Calculated properties

MgMoN2 in P63/mmc, temperature: 300, grain: 20, mass of: Mg, mass: 47.9 / Boltzmann equation in r2SCAN, with Mg's mass set to 47.9 / wave-like tunneling fraction of the lattice thermal conductivity at 300 K from the Boltzmann transport equation in r2SCAN with the mass of one element altered: 0.22 % / r2SCAN BTE 4ph share of heat-carrying phonon scattering at T = 300 K with mass substitution on one element: 5.9 % / mean free path Λ_50 at which the normalized cumulative κ_lat reaches 0.5 (r²SCAN BTE, one element's mass modified, T = 300 K): 84.0 nm / κ_ph,a (300 K, r2SCAN BTE, modified mass for one atomic species): 62.20 W m⁻¹ K⁻¹ / b-direction κ_ph at 300 K from the Peierls–Boltzmann equation at the r²SCAN level, with one element assigned a different atomic mass: 62.20 W m⁻¹ K⁻¹ / κ_L along c at 300 K (r2SCAN BTE, mass of one atomic species changed): 38.63 W m⁻¹ K⁻¹